{"formula": "AgAl6O9", "sg": "P2/m", "xc": "r2SCAN meta-GGA", "crystallographic density Dx [g/cm3]": 3.99, "formation energy ΔEcp relative to the most competing phases [meV atom⁻¹]": 116, "cohesive energy (E_coh) [eV/atom]": 6.11, "total DOS at the Fermi energy [per eV per atom]": 0.02}
{"formula": "MnSnSb2", "sg": "I-42d", "xc": "r2SCAN+rVV10", "site magnetic moment (max.) [μB]": 4.23, "magnetic polarization J [T]": 0.00, "energy of the lowest non-ferromagnetic order relative to the ferromagnetic state [meV per magnetic atom]": -64}
{"formula": "Ba12MoSn4P10Cl", "sg": "P1", "xc": "HSE06 hybrid DFT", "theoretical smallest valence-to-conduction band separation at the same k-point [eV]": 0.93}
{"formula": "ScSiTe", "sg": "P-3m1", "xc": "r2SCAN+rVV10", "crystallographic density Dx [g/cm3]": 4.59, "formation energy ΔEcp relative to the most competing phases [meV atom⁻¹]": 230, "cohesive energy (E_coh) [eV/atom]": 4.61, "total DOS at the Fermi energy [per eV per atom]": 0.22}